Calculated properties

Al₃AuCa₃Ge₂ (P-62m)
functional: r²SCAN
formation energy: -0.7 eV per atom

ordered Cs₀.₅K₀.₅Br₀.₅I₀.₅ (R3m), uniaxial strain ∥ [0001]: +2%
functional: HSE06+BSE
refractive index at 589 nm with excitons: 1.884